{"formula": "a Ga dangling bond (backed by three N) near the interface of Al2O3 on Al0.25Ga0.75N(0001)", "case": "0.9 Å into the Al0.25Ga0.75N from interface 1, the Ga face, (0001), of Al0.25Ga0.75N against Al2O3, total charge 0, reaction: among the atoms of Ga-F + H2O, a step that breaks Ga-F, O-Al, Al-F and O-H and forms O-H, Al-O and Al-F", "xc": "RPBE", "remark": "one path at one site in one model; not checked against measurements", "energy of the final configuration relative to an isolated uncharged passivated centre and one H2O molecule in vacuum [eV]": 1.15}
{"formula": "near-interface Si dangling bond with three O back-bonds at SiO2/Si-strained Si0.5Ge0.5(001)", "case": "3.6 Å into the amorphous SiO2 from interface 2, total charge 0, reaction: Si-F + H2O → Si-OH + HF", "xc": "RPBE", "remark": "one path at one site in one model; the products have a lower arrangement; not checked against measurements", "energy of the final configuration relative to an isolated uncharged passivated centre and one H2O molecule in vacuum [eV]": 1.10}
{"formula": "an As dangling bond (backed by two Ga and one As) near the interface of Al2O3 on As-terminated GaAs(001)", "case": "1.6 Å into the GaAs from interface 2, the lower As-terminated (001) face of GaAs against Al2O3, total charge 0, reaction: As-H + H2O → As-OH + H2", "xc": "HISS", "remark": "one path at one site in one model; an end point may not be fully relaxed; not checked against measurements", "energy of the final configuration relative to an isolated uncharged passivated centre and one H2O molecule in vacuum [eV]": 0.07}